crystal  symmetry  system  theory  remark  result
ordered Ga₀.₂Al₀.₈P₀.₂As₀.₈  Imm2, orthorhombic  -  HLE17  -  computed band gap 2.15 eV
RuAl2  Fddd  In substituting for Ru, 1 in 8  r2SCAN meta-GGA  -  lattice constant a 4.726 Å; lattice constant b 8.083 Å; lattice constant c 8.994 Å; mean distance from the doped site to its 10 nearest neighbours 2.762 Å; change in volume per atom 4.158 %
PtIrCa₄  C2/c, monoclinic  (001) slab, 5.2 Å film  DFT-LDA  doubtful: it includes the strain energy of another functional's geometry  surface energy 0.77 J/m2
TiTeSe2  Pm  -  SevenNet-l3i5 (machine-learned potential)  doubtful: it includes the strain energy of another functional's geometry  energy of mixing from TiSe3 and TiTe3 in the P21/m structure 2.697 meV/atom
Cu₂LaSb₂Se₂O₄  I4/mmm, tetragonal  Co at the Cu position, 1 in 8  SOGGA  -  density of states within about 0.4 eV of the Fermi level 0.276 states/eV per atom; spin polarisation near the Fermi level -13.10 %; net spin moment of the cell 2.958 μB; largest spin moment on one atom 1.917 μB
Sc₂SbS  Pnma, orthorhombic  (001) slab, 6.5 Å film  vdW-DF-cx  -  computed band gap 0.00 eV
LiO2Cl  P42/ncm  sheet, 1 layer  MVS  -  electron affinity 1.16 eV
Pt₃TiSi₆  P3m1, trigonal  neutral native Pt interstitial, 30-atom cell  HSE06 hybrid DFT  -  density of states within about 0.4 eV of the Fermi level 0.268 states/eV per atom
Pd₂Te₃  R3̄m, rhombohedral  (101̄1) slab, 14.3 Å film  r2SCAN meta-GGA  -  mean distance to the nearest neighbour 2.635 Å; distance between the film's outermost nuclei 13.37 Å; shortest distance between two atoms 2.593 Å
Ga₃BP₄  P4̄m2, tetragonal  Hg at the Ga position (site 2 of 2), 1 in 12  HSE06 hybrid DFT  -  computed gap between filled and empty levels 0.000 eV; largest spin moment on one atom 0.127 μB
Mo₂Y₂O₇ pyrochlore  -  Br at the O position (next to 4 Y), 1 in 28  r2SCAN meta-GGA  -  lattice constant a 10.46 Å; mean distance from the doped site to its 4 nearest neighbours 2.652 Å; change in volume per atom 5.691 %
InZnBa₂  I4/mmm, tetragonal  -  r2SCAN meta-GGA  -  bulk modulus 24 GPa